First-principles data

compound	system	theory	remark	log10 of the lowest-barrier hop rate per second for H₂ migration, charge 0, at 100 °C
an interstitial H2 molecule in amorphous In-Ga-Zn oxide (In:Ga:Zn = 1:1:2)	mean over sites beside voids	r²SCAN + transition-state theory	a learned potential made the glass; not checked against measurements	0.1